| formula | space group | method | result |
|---|---|---|---|
| TiV8 | I4/mmm | r2SCAN | formation energy 0.10 eV per atom |
| Si5 Y3 | Fdd2 | r2SCAN | elongation of the equilibrium shape 1.01; flatness of the equilibrium shape 1.127; share of the equilibrium shape on its main form of face 30 %; mean surface energy of the equilibrium shape 1.07 J/m²; formation energy of a 5 nm particle -0.548 eV per atom; sphericity of the equilibrium shape 0.95 |